First-principles data

Formula	System	Method	Remark	BE(Mo 3d5/2) relative to the Fermi edge with single-line experimental calibration [eV]	ΔBE(Mo 3d5/2) vs. the substrate peak [eV]
bare Mo(110)	surface Mo atom (bonded to 10 Mo, and to F of the adsorbate; 0.1 Å above the adsorbate-free surface's top heavy atom) beside intact adsorbed CH3F, coverage 0.89 per nm²	PBEsol ΔSCF on r2SCAN+rVV10 geometries	its lab check passed, but had no case like this	227.82	-0.08